DFT results

When intermetallic NbCo₃Al₂ (P4/mmm) (10 GPa) is calculated with HSE, the volume is 11.5 Å³/atom.

We ran PET-OMat-S+D3(BJ) (machine-learned potential) on Cu2MgGeTe4 (I-42m) and found that its shear modulus (Hill average) is 17.78 GPa, its Young's modulus (Hill average) is 47.79 GPa, its elastic constant C11 is 65.82 GPa, its elastic constant C12 is 45.22 GPa, its elastic constant C13 is 43.58 GPa and its elastic constant C33 is 62.66 GPa.

We ran GGA-PBEsol on LaSi₂Al₂ (I4/mmm) (with the lattice vectors of LaGa₂Al₂) and found that its density of states within about 0.2 eV of the Fermi level is 0.574 states/eV per atom, its Drude plasma energy (mean over directions) is 5.433 eV, its Drude plasma energy (in the basal plane) is 4.666 eV, its Drude plasma energy (along c) is 6.709 eV, its resistivity times mean free path, ρλ (mean over directions) is 11.42 10⁻¹⁶ Ω m² and its resistivity times mean free path, ρλ (in the basal plane) is 15.05 10⁻¹⁶ Ω m².

When cadmium gold fluoride (CdAu₂F₈) (C2/m) is calculated with optB88-vdW (remark: without LO-TO splitting), the highest zone-center phonon is 561 cm-1.

When CaHOBr (P6₃mc) (with the lattice vectors of SrHOBr) is calculated with PBEsol+D3(BJ), the mean electronic relative permittivity is 3.061, the long-wavelength refractive index (mean over directions) is 1.750 and the birefringence (extraordinary less ordinary index) is -0.019.

We ran GGA-PBEsol on chalcopyrite CuBS₂ (uniaxially strained by +0.5% along [110]) (remark: without LO-TO splitting) and found that its highest zone-center phonon is 660 cm-1.

When Sn₂SiGe₄C (Cm) is calculated with MS2, the density of states within about 0.4 eV of the Fermi level is 0.154 states/eV per atom.

When TaZn (P4/mmm) is calculated with r²SCAN, the resistivity at 300 K is 10.8 μΩ cm.

We ran HSE12 on intermetallic Fe₃Zn (P6̄m2) and found that its volume is 11.1 Å³/atom.

We ran PET-OMat-S (machine-learned potential) on hcp Fe (P6₃/mmc) (sheared by +2.25% between the [0001] and [11̄00] axes) and found that its lowest optical phonon at the zone centre (negative if imaginary) is 247.0 cm⁻¹.

When MgZn3STe3 (Amm2) is calculated with r²SCAN, the formation energy is -0.69 eV/atom.

When ordered Rb₀.₅Na₀.₅LiSe (P4mm) (with the lattice vectors of RbNaLi₂S₂) is calculated with DD-PBE0, the computed band gap is 3.62 eV.

When PdP2O6 (Pmna) is calculated with optB88-vdW, the computed band gap is 1.90 eV.

When scandium silver fluoride (ScAgF₄) (P4/mmm) is calculated with r²SCAN, the lowest optical phonon at the zone centre (negative if imaginary) is 88.01 cm⁻¹, the mean electronic relative permittivity is 2.872, the long-wavelength refractive index (mean over directions) is 1.695 and the birefringence (extraordinary less ordinary index) is 0.012.

When InFeB2O6 (R-3) is calculated with HSE (remark: not the ground state), the magnetic moment is 0.50 μB/atom.

When sodium thallium telluride (NaTlTe₂) (P6̄m2) is calculated with r²SCAN, the density is 5.551 g/cm³, the mean distance to the nearest neighbour is 3.102 Å, the lattice constant a is 5.026 Å, the lattice constant c is 6.600 Å and the mean distance from the Te site to its first shell of neighbours is 2.861 Å.

When sodium strontium bromide (Na₂SrBr₄) (C2/m) is calculated with GGA-PBEsol, the elastic Debye temperature is 135.6 K.

We ran GGA-PBEsol on intermetallic CdSn₃ (I4/mmm) (with the lattice vectors of InSn₃) (remark: doubtful) and found that its density of states within about 0.2 eV of the Fermi level is 0.521 states/eV per atom and its mean Fermi velocity is 9.923 10⁵ m/s.

We ran HSE on intermetallic Sr₂PtNi₃ (R3̄m) (with the lattice vectors of Sr₂PtPd₃) and found that its density of states within about 0.2 eV of the Fermi level is 0.372 states/eV per atom.

We ran optB88-vdW on yttrium rhodium silicide (Y₂Rh₃Si) (R3̄m) and found that its density of states within about 0.2 eV of the Fermi level is 0.525 states/eV per atom.

We ran SevenNet-l3i5 (machine-learned potential) on cerium tin oxide (CeSnO₄) (P4/mmm) ((001)-plane biaxial strain: -4.5%) and found that its lowest optical phonon at the zone centre (negative if imaginary) is -219.9 cm⁻¹.

We ran r²SCAN on intermetallic ZnPd₂Cu (Fm3̄m) ((110)-plane biaxial strain: +1.6%) (remark: without LO-TO splitting) and found that its highest zone-center phonon is 214 cm-1.

When ordered PbS₀.₇₅Te₀.₂₅ (R3m) is calculated with GGA-PBEsol, the computed band gap is 1.05 eV.

We ran GGA-PBEsol on Ba₂Sr₂P₂O (I4/mmm) ((001)-plane biaxial strain: -1%) and found that its energy relative to the unstrained cell is 2.145 meV/atom and its mean in-plane stress, positive in tension is -1.274 GPa.